Computed values

According to MACE-MPA-0 (machine-learned potential), SrMgO$_{4}$ (P2$_{1}$/c, No. 14) has a bulk elastic modulus of 100 GPa.

At the PBE+D3(BJ) level, a neutral As-on-Ga antisite defect (site 3 of 3) in Ga$_{5}$AlAs$_{6}$ (R3, No. 146) (relative to the pure elements, supercell of 48 atoms) (remark: doubtful: it includes the strain energy of another functional's geometry) shows a formation energy of 1.87 eV.

At the HSE06@PBE level, Si$_{2}$GeN$_{4}$ (P2$_{1}$/m, No. 11) shows a theoretical band gap E$_{g}$ of 4.98 eV.

According to LDA, the (11-20) surface of InGa2SbAs2 (P3m1) (4.3 Å film) has an ionisation energy of 5.21 eV.

According to PBE+D3(BJ), a two-dimensional structure of PtSTe (P6$_{3}$mc, No. 186) (thickness 1 layer) (remark: doubtful) has a workfunction of 4.04 eV.

According to GGA-PBEsol, a neutral As-on-N antisite defect (next to 1 Al) in InAl$_{3}$N$_{3}$As (P3m1, No. 156) (+3% biaxial strain in the (0001) plane of the ordered structure, 32-atom supercell) has a maximum host-atom displacement of 0.794 Å.

According to GGA-PBEsol, a neutral N vacancy (next to 6 Sc) in YSc$_{2}$In$_{2}$N$_{5}$ (R3m, No. 160) (relative to the pure elements, supercell of 30 atoms) (remark: doubtful: it includes the strain energy of another functional's geometry) has a formation energy of 3.52 eV.

According to PBE+D3(BJ), BeZnO$_{2}$(110) (I$\bar{4}$2d, No. 122) (slab thickness = 9.0 Å) (remark: doubtful: it includes the strain energy of another functional's geometry) has a surface energy σ of 1.47 J m-2.